Calculated properties

compound	system	theory	Ge Bader charge (mean of 2 atoms, 4.2 Å from defect centre) [e]	Ge Bader charge (mean of 2 atoms, 4.3 Å from defect centre) [e]	Ge Bader charge (mean of 2 atoms, 4.7 Å from defect centre) [e]	Ge Bader charge (mean of 3 atoms, 4.9 Å from defect centre) [e]
α-germanium	Bi on a lattice site complexed with S on a lattice site (Bi$_{\mathrm{Ge}}$–S$_{\mathrm{Ge}}$), experimental lattice constants, q = -1	r²SCAN	-0.03	0.04	-0.01	0.01